Computed values

We ran DFT (r2SCAN) on Sr3ZrHfTiO9 [Amm2] and found that its maximum first-shell Ti–neighbour separation r_max is 2.032 Å.
We ran DFT-PBEsol on WTiO4 [Cmmm] ([010] axis strained uniaxially by +1%) and found that its maximum first-shell Ti–neighbour separation r_max is 2.014 Å and its mean strain normal to the load axis is -0.179 %.